Simulation summary

Within LDA (VWN), Mn4Co3Ni (space group P4/mmm, tetragonal) is found to have an average DOS within approximately ±0.2 eV of the Fermi level of 0.939 states/eV per atom, a spin polarisation near the Fermi level of 59.85 % and a maximum local spin moment of 3.083 μ_B.
Hf3SSe2Te3 (space group P3m1, trigonal) (biaxial ε∥ = -3%, (0001) plane) was studied in MS-B86bl, where its average DOS within approximately ±0.2 eV of the Fermi level equals 0.256 states/eV per atom.
MgYPt2 (space group P4/mmm, tetragonal) was studied in HSEsol+SOC, where its average DOS within approximately ±0.2 eV of the Fermi level equals 0.221 states/eV per atom and its mean Fermi speed equals 8.573 10⁵ m/s.
Y2HfTi3Ir4 (space group C222) was studied in PBEsol, where its average DOS within approximately ±0.2 eV of the Fermi level equals 0.967 states/eV per atom.
Within HSE06+D3(BJ), FeS (space group P4/nmm, tetragonal) is found to have an average DOS within approximately ±0.2 eV of the Fermi level of 0.279 states/eV per atom and a mean Fermi speed of 4.909 10⁵ m/s.
SrMg4Sc (space group F-43m) was studied in r2SCAN, where its average DOS within approximately ±0.2 eV of the Fermi level equals 0.741 states/eV per atom.
TaVCrRu (space group P4mm, tetragonal) was studied in HSEsol, where its average DOS within approximately ±0.2 eV of the Fermi level equals 0.227 states/eV per atom and its mean Fermi speed equals 4.930 10⁵ m/s.
Within PBEsol, ScIn3 (space group I4/mmm, tetragonal) (same cell size and shape as YIn3) is found to have an average DOS within approximately ±0.2 eV of the Fermi level of 0.603 states/eV per atom, a mean Fermi speed of 6.506 10⁵ m/s, a polarization-averaged intraband plasma energy of 5.588 eV, an ab-plane unscreened plasma frequency of 5.459 eV, an intraband plasma energy for polarisation parallel to the c axis of 5.838 eV and a ρ0λ averaged over transport directions of 11.24 10⁻¹⁶ Ω m².
NiCu3In2 (space group P-3m1, trigonal) ((10-10) biaxial strain, ε∥ = +2.4%, ε⊥ = 0) was studied in BLYP, where its average DOS within approximately ±0.2 eV of the Fermi level equals 0.331 states/eV per atom, its energy relative to the unstrained structure equals 11.34 meV/atom and its mean in-plane stress σ∥ (positive = tensile) equals 4.474 GPa.
Li2Ga (space group Cmcm, orthorhombic) (uniaxial [010] strain of +1%) was studied in r2SCAN, where its average DOS within approximately ±0.2 eV of the Fermi level equals 0.216 states/eV per atom, its energy relative to the unstrained structure equals 0.293 meV/atom and its uniaxial stress (tension positive) equals 0.498 GPa.
ordered ScGa0.5Al1.5 (space group R-3m, rhombohedral) was studied in HSE06, where its average DOS within approximately ±0.2 eV of the Fermi level equals 0.420 states/eV per atom.
MgAuZn2Se4 (space group I-42m, tetragonal) (biaxial ε∥ = +1.2%, (001) plane) was studied in r2SCAN, where its average DOS within approximately ±0.2 eV of the Fermi level equals 0.642 states/eV per atom, its energy relative to the unstrained structure equals 1.178 meV/atom and its mean in-plane stress σ∥ (positive = tensile) equals 0.561 GPa.
SrLa2AlC (space group P4/mmm, tetragonal) was studied in PBEsol, where its average DOS within approximately ±0.2 eV of the Fermi level equals 1.109 states/eV per atom, its polarization-averaged intraband plasma energy equals 3.232 eV, its ab-plane unscreened plasma frequency equals 3.316 eV, its intraband plasma energy for polarisation parallel to the c axis equals 3.059 eV, its ρ0λ averaged over transport directions equals 16.52 10⁻¹⁶ Ω m² and its ρλ figure of merit for basal-plane transport equals 16.05 10⁻¹⁶ Ω m².
Within r2SCAN, Zr2NbMo3 (space group R-3m, rhombohedral) is found to have an average DOS within approximately ±0.2 eV of the Fermi level of 0.618 states/eV per atom, a polarization-averaged intraband plasma energy of 4.725 eV, an ab-plane unscreened plasma frequency of 4.876 eV, an intraband plasma energy for polarisation parallel to the c axis of 4.408 eV, a ρ0λ averaged over transport directions of 12.57 10⁻¹⁶ Ω m² and a ρλ figure of merit for basal-plane transport of 11.92 10⁻¹⁶ Ω m².
Mo2VRh (space group P4/mmm) was studied in HSE12, where its average DOS within approximately ±0.2 eV of the Fermi level equals 0.668 states/eV per atom and its mean Fermi speed equals 4.257 10⁵ m/s.
Within PBEsol, Ni8Sn (space group I4/mmm, tetragonal) (biaxial ε∥ = +1.5%, (001) plane) is found to have an average DOS within approximately ±0.2 eV of the Fermi level of 1.463 states/eV per atom, a spin polarisation near the Fermi level of -53.77 %, a maximum local spin moment of 0.394 μ_B, an energy relative to the unstrained structure of 3.586 meV/atom and a mean in-plane stress σ∥ (positive = tensile) of 3.238 GPa.